DFT results

r2SCAN+rVV10 gives PdSeS in No. 14 (-0.5% strain applied along the [001] axis) a cell volume per atom of 20.5 Å^3/atom. r2SCAN+D3(BJ) gives W2Hf2S7Se in No. 6 (in the W2Mo2S7Se lattice) a calculated E_gap of 0.00 eV. DFT-r2SCAN predicts that CsLaCl4 in No. 166 has a calculated direct gap Eg,dir of 4.862 eV. DFT-r2SCAN predicts that rutile TiO2 in No. 136 (under +1.5% shear between [001] and [100]) has a calculated E_gap of 2.17 eV. Measurements on unstrained TiO2 (rutile, P42/mnm) find a band gap of 3.0 eV (direct). DFT-PBE predicts that InAs2AlN4 in No. 156 has a mass density of 5.129 g/cc, an average nearest-neighbor distance of 2.019 Å, an a-axis lattice constant of 3.621 Å, a cell parameter along the c axis of 9.911 Å and a mean distance d_avg of the 4 nearest atoms from the As site of 2.087 Å. rev-vdW-DF2 gives SbAlO3 in P4mm (at 2 GPa) a calculated E_gap of 1.11 eV. DFT (LDA) predicts that an atomically thin sheet of Bi2Se3 has an ionization potential (IP) of 5.96 eV. rev-vdW-DF2 predicts that PbSnAs2 in No. 160 (remark: doubtful: the gap is so narrow that the bands may be crossed or inverted) has a calculated direct gap Eg,dir of 0.259 eV. MACE-MPA-0 (machine-learned potential) predicts that Al3P2Sb in No. 156 has a GH of 34.25 GPa, a Young's modulus (Voigt–Reuss–Hill average) of 89.67 GPa, a single-crystal elastic constant C11 of 129.2 GPa, a single-crystal elastic constant C12 of 53.88 GPa, a single-crystal elastic constant C13 of 48.50 GPa and a single-crystal elastic constant C33 of 143.8 GPa. DFT (LDA) gives CrS2 in No. 122 a cell volume per atom of 19.7 Å^3/atom. LAK gives V2WP3 in No. 190 a formation enthalpy of -0.66 eV per atom. DFT (LDA) gives TiWN in Cm a cell volume per atom of 11.7 Å^3/atom. DFT-r2SCAN gives Si5C3 in No. 8 (ε_biax = -1.6% in the (001) plane) a density of states within about 0.2 eV of the Fermi energy of 0.109 states/eV per atom, an E_strained − E_unstrained of 5.618 meV atom⁻¹ and an average in-plane normal stress (+ tensile, − compressive) of -4.569 GPa. PBEsol+D3(BJ) gives portlandite (CaH2O2) (ε_biax = +3% in the (0001) plane) a calculated E_gap of 3.86 eV. PBE0 predicts that In2AlP2Sb in No. 44 has a calculated direct gap Eg,dir of 1.626 eV. DFT (LDA) gives spinel Cd2SnO4 a calculated E_gap of 0.00 eV.